First-principles data

the gas-phase dissociation RhI(CO)2 → RhI(CO) + CO was studied in CCSD(T)//ωB97X-D3(BJ) (remark: not checked against measurements; a ground state's spin is unsure), where its bond dissociation energy at 0 K equals 2.02 eV.
Within harmonic transition-state theory on r²SCAN+rVV10//rev-vdW-DF2, the elementary step Ta(NH3)Cl5* → Ta(HCl)(NH2)Cl4* on the N termination of ε-TaN(10-11) (remark: the same calculation in rev-vdW-DF2 missed its lab check on barriers; only an estimate, as no saddle converged) is found to have a log10 of the forward rate constant in s⁻¹ (200 °C) of -16.6, a log10 of the forward rate constant in s⁻¹ (300 °C) of -11.0, a log10 of the forward rate constant in s⁻¹ (400 °C) of -7.0 and a log10 of the backward rate constant in s⁻¹ (300 °C) of 13.1.
Within r²SCAN on r²SCAN+rVV10 geometries, a C atom (bonded to 3 H and C) of intact adsorbed BuNH2 on Ru(0001), with a full layer of H in fcc hollows (coverage 0.99 per nm²) is found to have a Bader charge of C (ground state) of 0.01 e.
Within scalar-relativistic r²SCAN, an isolated neutral S–Ag atom pair (spin treatment: unrestricted, state: lowest found) is found to have an expectation value of S² (1.2 Å apart) of 0.76, an expectation value of S² (1.3 Å apart) of 0.76, an expectation value of S² (1.4 Å apart) of 0.76, an expectation value of S² (1.5 Å apart) of 0.76, an expectation value of S² (1.6 Å apart) of 0.76 and an expectation value of S² (1.8 Å apart) of 0.76.